{"compound": "Ge2SbSe3", "space_group": "#11", "system": "at 300 K", "method": "r²SCAN+rVV10", "median MFP of heat-carrying phonons [nm]": 16, "median group velocity vg of the heat carriers [km/s]": 1.7, "τ_median of heat-conducting phonons [ps]": 7.6}
{"compound": "TiVO4", "space_group": "#12", "system": "at 300 K", "method": "r²SCAN+U", "third-order force as a percentage of the second-order force for classical thermal displacements": 15, "% of heat-carrying phonon scattering from 4ph processes": 7, "wave-like tunneling share of κL in percent": 6}
{"compound": "ScRu6P4", "space_group": "#187", "method": "r2SCAN", "ρ(300 K) [μΩ cm]": 48}
{"compound": "MgC2S2O6F6", "space_group": "R-3", "system": "holes", "method": "HSE06+SOC", "remark": "The holes are so heavy that they may hop rather than move in bands, which the calculation assumes", "maximum S²σ/τ at 300 K [×10¹⁰ W/(m K² s)]": 13, "maximum S²σ/τ at 600 K [×10¹⁰ W/(m K² s)]": 14, "maximum S²σ/τ at 900 K [×10¹⁰ W/(m K² s)]": 13}
{"compound": "PtP2S6", "space_group": "#146", "system": "at 600 K", "method": "r²SCAN+rVV10", "third-order force as a percentage of the second-order force for classical thermal displacements": 21, "% of heat-carrying phonon scattering from 4ph processes": 9, "wave-like tunneling share of κL in percent": 2}
{"compound": "RuTa2O7F", "space_group": "Cmmm", "method": "r2SCAN", "mean force-constant self-term for Ru [N/m]": 490, "mean force-constant self-term for Ta [N/m]": 470, "mean force-constant self-term for O [N/m]": 244, "mean force-constant self-term for F [N/m]": 142}
{"compound": "SrYAgTe2S", "space_group": "#63", "system": "n-type conduction", "method": "HSE06+SOC", "Seebeck coefficient (1e+18 cm⁻³ doping, 600 K) [μV/K]": -506, "Seebeck coefficient (1e+19 cm⁻³ doping, 600 K) [μV/K]": -310, "Seebeck coefficient (1e+20 cm⁻³ doping, 600 K) [μV/K]": -137, "Seebeck coefficient (1e+21 cm⁻³ doping, 600 K) [μV/K]": -47}
{"compound": "Bi2W3O10(TeO3)2", "space_group": "#15", "system": "at 600 K", "method": "r2SCAN", "phonon frequency at 50% of cumulative κ_lat (grain size 100 nm) [cm-1]": 57, "phonon frequency at 90% of cumulative κ_lat (grain size 100 nm) [cm-1]": 481}